With rev-vdW-DF2, we obtain for the reaction Sc(acac)3* → Sc(acac)2* + acac* on Al/Sc-terminated Al3Sc(111) precovered with 15.3 Al per nm² (2.03 nm² cell, acac: acetylacetonate) (remark: the barrier may be far too high, as the path may not begin at the reactant's lowest pose; the surface itself rearranges; DFT didn't follow the whole path) a r(Sc···O) of the scissile bond in the transition structure of 2.19 angstrom, a magnitude of the TS imaginary frequency with the slab atoms held fixed of 51 cm^-1, a total net Bader charge of the adsorbed species in the TS geometry of -1.21 e and a ZPE difference between transition state and initial state of -0.06 eV.

With RPBE, we obtain for C diffusion along the coincidence interface of W(001) with TiN(001) (matched at 8:9 surface cells, rotated by 45°, TiN strained by -0.2% and -0.2%) (remark: the same calculation in r2SCAN missed its lab check; an idealized interface) a segregation energy relative to the most stable site in bulk W (negative = favourable) of -2.45 eV.